Simulation summary

MgO (magnesium monoxide), S_O, charge +1, spin 1/2, about D2h symmetry, nucleus: Mg with 6 O at 2.10 to 2.11 Å, 3.63 Å from the atom with the most spin, mean of 4 alike by PBEsol on HSE06 geometries (remark: the isotropic part lacks core polarization) → ²⁵Mg isotropic hyperfine coupling constant 0.56 MHz, axial component b of the ²⁵Mg hyperfine tensor (A_∥ = A_iso + 2b) -0.05 MHz